Computed values

## cubic perovskite PbGeO3, [001] axis strained uniaxially by -2%
PBEsol+D3 results
strain-induced change in total energy: 3.594 meV per atom
stress along the uniaxial loading direction (positive for tension): -5.178 GPa

## TiW4 in C2/m
DFT-LDA results
DOS within ~0.2 eV of E_F: 0.627 states/eV per atom

## WTiO4 in Pmmm, (100) biaxial strain, ε = +3%
r2SCAN meta-GGA results
longest W bond length in the first coordination shell: 2.055 angstrom
strain perpendicular to the (100) plane: -2.412 %

## WMoS4 in C2/m, external pressure of 6 GPa
GFN1-xTB (tight binding) results
harmonic average of the effective mass of holes over crystal directions: 0.665 m_e

## TaNbO5 in Pmc21
LAK results
remark: doubtful: it includes the strain energy of another functional's geometry
E_form: -2.93 eV/atom

## rock salt KBr
PBE+D3(BJ)+SOC results
harmonic average of the effective mass of holes over crystal directions: 1.376 m_e

## Ge6STe5 in P1, biaxially strained by +1.5% in the (001) plane, cell otherwise fixed
GGA-PBEsol results
average nearest-neighbor distance: 2.712 angstrom
shortest Ge–neighbor distance in the first coordination shell: 2.502 angstrom
longest Ge bond length in the first coordination shell: 3.272 angstrom

## CoAg2Al in P3m1, at 15 GPa
LDA (VWN) results
magnetic moment: 0.12 μB per atom

## MoO2Br2 in Cc, +1.5% shear strain between [001] and [010]
rev-vdW-DF2 results
computed direct band gap: 1.081 eV

## cubic InP in F-43m, [110] axis strained uniaxially by -1.5%
PBE0 results
computed direct band gap: 1.959 eV
observed: unstrained InP (cubic (-43m), F-43m): band gap 1.35 eV

## VTaC2 in P4/mmm
r2SCAN meta-GGA results
DOS within ~0.2 eV of E_F: 0.491 states/eV per atom
average v_F: 5.339 10⁵ m/s

## Rb4CrS4 in P-43m
PET-OMat-S (machine-learned potential) results
V/N: 33.4 Å3/atom